| Compound | Case | Method | Mo–B nearest-neighbour bond length for charge +1 [angstrom] | Mo–B nearest-neighbour bond length for charge 0 [angstrom] |
|---|---|---|---|---|
| cubic boron monoarsenide | Moᵢ | DD-RSH-CAM | 2.07 | 2.10 |